Computed values

Crystal & Symmetry & Method & Remark & Excess enthalpy over a mechanical mixture of P21/m TeOSe and P21/m TeOS [meV/atom] \\
\hline
Te2O2SeS & Pm & HSE12 & doubtful: it includes the strain energy of another functional's geometry & 2.722 \\